Calculated properties

At the PBE+rVV10L level, Ag2As2S3Te2Se (Cm) (remark: doubtful: it includes the strain energy of another functional's geometry) shows a mixing energy relative to Ag2As2S3Te3 and Ag2As2S3Se3 in the Cm structure of -2.413 meV/atom.